| Crystal | Symmetry | Case | Theory | Surface energy [J m⁻²] |
|---|---|---|---|---|
| MgTiIrAl | F-43m | (110) surface, 8.8 Å film | r²SCAN | 1.9 |
| Al2AuCa | Cmcm, No. 63 | (0 0 1) facet, d_slab = 10.5 Å | GGA-PBEsol | 1.4 |